HSE run on Ga-site vacancy with 3 H atoms added, near the interface of Al2SiO5 on (0001) GaN, Al2SiO5/GaN interface 1, gallium-polar (0001) orientation of the GaN, 3.5 Å into the GaN (remark: one site in one model; its depth differs with its charge) finished: net spin magnetic moment in charge state +5 = 1 μ_B, largest local magnetic moment by Hirshfeld analysis, on N, charge state +5 = 0.37 μ_B
HSE run on O vacancy near the interfaces of Hf0.5Zr0.5O2 over SiO2 on Si(001), 0.9 Å on the SiO2 side of interface 2, the first interface of SiO2 with Hf0.5Zr0.5O2, site bonded to 1 Si, 1 Zr (remark: one site in one model) finished: net spin magnetic moment in charge state +1 = 1 μ_B, minimum cross-vacancy Si-Zr distance, q = +1 = 4.13 angstrom, largest local magnetic moment by Hirshfeld analysis, on Si, charge state +1 = 0.59 μ_B
HSE run on interstitial O near the a-Al2O3/a-In3GaZn2O8 interface, on the amorphous In3GaZn2O8 side of interface 2 at 2.6 Å, 1 O + 1 Zn neighbours in the +1 state and 1 Ga + 1 In + 1 Zn in the -2 state (remark: one site in one model) finished: net spin magnetic moment in charge state 0 = 0.00 μ_B, shortest bond distance from the O atom, to a neighboring O, charge state 0 = 1.440 angstrom, IAO charge of the O atom, charge state 0 = -0.53 e
HSE run on a Si vacancy near the interface of SiO2 on 4H-SiC(1-100), 3.8 Å into the 4H-SiC from interface 2, at a site bonded to 4 C (remark: one site in one model; the defect moves or rebonds away from this site) finished: net spin magnetic moment in charge state +2 = 0.00 μ_B, minimum C–C distance across the vacancy (q = +2) = 1.51 angstrom
HSE run on S-decorated Si dangling-bond defect (two Si-Si back bonds, one Si-O back bond) close to the Si(001)-HfO2 interface, 0.5 Å deep in Si, interface 1, top HfO2/Si(001) interface (remark: one site in one model; the passivant also bonds to other atoms; the defect moves or rebonds away from this site) finished: net spin magnetic moment in charge state +1 = 0.00 μ_B, S–Si bond length, the shortest bond of the S atom, in charge state +1 = 2.040 angstrom, IAO charge of the S atom, charge state +1 = -0.28 e
r2SCAN+rVV10 run on free-standing graphene with a divacancy whose 4 rim atoms each carry one H, supercell of the sheet containing 74 atoms finished: total m_spin = 0.00 μ_B, radius of the widest straight channel through the sheet (to the nuclei) = 1.35 Å, out-of-plane buckling = 1.18 Å, largest displacement of an atom as the defect relaxes = 1.49 Å
HSE run on near-interfacial N_i defect in a SiO2/Si3N4 stack, on the amorphous Si3N4 side of interface 1 at 3.1 Å, 1 N + 2 Si neighbours in the +1 state and 3 Si in the -3 state (remark: one site in one model) finished: net spin magnetic moment in charge state -3 = 0.00 μ_B, N–Si bond length, the shortest bond of the N atom, in charge state -3 = 1.660 angstrom, IAO charge of the N atom, charge state -3 = -1.12 e
HSE run on Hf on Si's site near the interface of pseudomorphic Si0.75Ge0.25 on Si(001), 2.1 Å into the Si0.75Ge0.25 from interface 1, at a site bonded to 4 Si (remark: one site in one model) finished: net spin magnetic moment in charge state 0 = 0.00 μ_B, Hf–Si bond length, the shortest bond of the Hf atom, in charge state 0 = 2.591 angstrom, IAO charge of the Hf atom, charge state 0 = 0.92 e
HSE run on HfO2/SiO2 on Si(110), Si dangling bond (backed by three Si, a centre of the Pb family) with added H near the interface, 0.9 Å into the Si from interface 1, the upper (110) face of Si against SiO2 (remark: one site in one model) finished: net spin magnetic moment in charge state 0 = 0.00 μ_B
HSE run on interstitial O near the a-La2O3/a-SiO2 interface, a-La2O3, distance to interface 1 = 4.4 Å, q = +2: bonds to 2 La + 1 Si, q = -2: bonds to 2 La + 1 Si (remark: one site in one model; the defect moves or rebonds away from this site) finished: net spin magnetic moment in charge state -1 = 1 μ_B, O–Si bond length, the shortest bond of the O atom, in charge state -1 = 1.615 angstrom, IAO charge of the O atom, charge state -1 = -0.85 e, largest local magnetic moment by Hirshfeld analysis, on O, charge state -1 = 0.58 μ_B
HSE run on substitutional P on the Si site with added H near the Si3N4/Si(001) interface, in the silicon, 9.3 Å away from interface 1 (remark: one site in one model; the passivant doesn't stay bonded at the defect) finished: net spin magnetic moment in charge state +2 = 0.00 μ_B
HSE run on H interstitial close to the Si(001)/SiO2 interface, within amorphous SiO2, 2.7 Å off interface 1, attached to 1 O in charge state q = +1, to 1 Si in charge state q = -1 (remark: one site in one model) finished: net spin magnetic moment in charge state -1 = 0.00 μ_B, H–Si bond length, the shortest bond of the H atom, in charge state -1 = 1.509 angstrom, IAO charge of the H atom, charge state -1 = -0.27 e
r2SCAN+rVV10 run on one Se atom on free-standing monolayer 1H-MoS2 with two S vacancies, one in each face and as close as they can be, at the transition state for passing through (remark: bonds of the sheet break open) finished: total m_spin = 2 μ_B
HSE run on oxygen vacancy near the a-SiO2/β-Ga2O3(-201) interface, site 1.0 Å inside β-Ga2O3, measured from interface 1, coordinated by 3 Ga (remark: one site in one model) finished: net spin magnetic moment in charge state +2 = 0.00 μ_B, minimum Ga–Ga distance across the vacancy (q = +2) = 3.45 angstrom
HSE run on interstitial O near the interface of amorphous HfO2 on amorphous InGaZn4O7, 0.3 Å into the amorphous HfO2 from interface 2, bonded to 1 O at charge +2, bonded to 1 Hf + 1 In + 1 Zn at charge -2 (remark: one site in one model; its depth differs with its charge) finished: net spin magnetic moment in charge state +1 = 1 μ_B, shortest bond distance from the O atom, to a neighboring O, charge state +1 = 1.300 angstrom, IAO charge of the O atom, charge state +1 = -0.34 e, largest local magnetic moment by Hirshfeld analysis, on O, charge state +1 = 0.50 μ_B
RPBE-D3(0) on r2SCAN+rVV10 geometries run on one F atom on free-standing graphene with a divacancy whose 4 rim atoms are replaced by N, at the transition state for passing through finished: total m_spin = 0.91 μ_B
HSE run on N dangling bond (backed by three Ga) with added OH near the interface of Si3N4 on the polar faces of GaN, Si3N4/GaN interface 2, nitrogen-polar (000-1) orientation of the GaN, 1.0 Å into the GaN (remark: one site in one model; its depth differs with its charge) finished: net spin magnetic moment in charge state +1 = 1 μ_B, largest local magnetic moment by Hirshfeld analysis, on N, charge state +1 = 0.73 μ_B
HSE run on (V_O + 2H) defect near the interface of orthorhombic Hf0.5Zr0.5O2(100) on an amorphous Al2O3 layer, 0.0 Å from interface 1 on the amorphous Al2O3 side (remark: one site in one model; the passivant doesn't stay bonded at the defect; its depth differs with its charge) finished: net spin magnetic moment in charge state +4 = 0.00 μ_B
HSE run on Fe_Ga-H complex near the a-SiO2/a-InGaZnO4 interface, 2.6 Å from interface 1 on the amorphous InGaZnO4 side (remark: one site in one model) finished: net spin magnetic moment in charge state 0 = 4 μ_B, largest local magnetic moment by Hirshfeld analysis, on Fe, charge state 0 = 3.60 μ_B
HSE run on oxygen vacancy with an added hydrogen atom near the interface of monoclinic HfO2(001) deposited on amorphous SiO2, 2.0 Å from interface 1 on the amorphous SiO2 side (remark: one site in one model) finished: net spin magnetic moment in charge state +1 = 0.00 μ_B, H–Si bond length, the shortest bond of the H atom, in charge state +1 = 1.462 angstrom, IAO charge of the H atom, charge state +1 = -0.20 e
HSE run on near-interface V_Ga at SiO2/GaN(1-100), 1.5 Å from the interface 2 plane, in GaN, coordinated to 4 N (remark: one site in one model) finished: net spin magnetic moment in charge state -3 = 0.00 μ_B, minimum N–N distance across the vacancy (q = -3) = 3.60 angstrom
HSE run on interstitial F near the a-Al2O3/a-InGaZn4O7 interface, d = 0.1 Å from interface 1 into a-Al2O3, first shell: 1 Al / 1 Zn (charge +1), 2 Al (charge -1) (remark: one site in one model; the defect moves or rebonds away from this site) finished: net spin magnetic moment in charge state -1 = 0.00 μ_B, F–Al bond length, the shortest bond of the F atom, in charge state -1 = 1.913 angstrom, IAO charge of the F atom, charge state -1 = -0.57 e
HSE run on Ga_As near the Al2O3/In0.5Ga0.5As(110) interface, In0.5Ga0.5As side of interface 1 (upper (110) face, against Al2O3), 3.1 Å deep, coordinated by 2 Ga + 2 In (remark: one site in one model) finished: net spin magnetic moment in charge state +2 = 0.00 μ_B, shortest bond distance from the Ga atom, to a neighboring Ga, charge state +2 = 2.443 angstrom, IAO charge of the Ga atom, charge state +2 = -0.05 e
HSE run on Zn on Al's site near the interface of amorphous Al2O3 on amorphous InGa3Zn2O8, 1.3 Å into the amorphous Al2O3 from interface 2, at a site bonded to 4 O (remark: one site in one model) finished: net spin magnetic moment in charge state -1 = 0.00 μ_B, Zn–O bond length, the shortest bond of the Zn atom, in charge state -1 = 1.873 angstrom, IAO charge of the Zn atom, charge state -1 = 1.54 e